Formula & Space group & Case & Functional & Computed bandgap [eV] & experiment \\
\hline
marcasite-type FeP2 & Pnnm & +1.5% biaxial strain in the (001) plane & GW (G0W0@PBE) & 0.45 & unstrained FeP2 (C18, Pnnm): band gap 0.4 eV \\